First-principles data

According to PBE+D3(BJ), monoclinic AgInP2O6 (space group C2, No. 5) has a volume of 13.1 Å³/atom. At the r2SCAN level, trigonal ordered Hg0.5Mg0.5Se (space group P3m1, No. 156) shows a volume of 27.9 Å³/atom.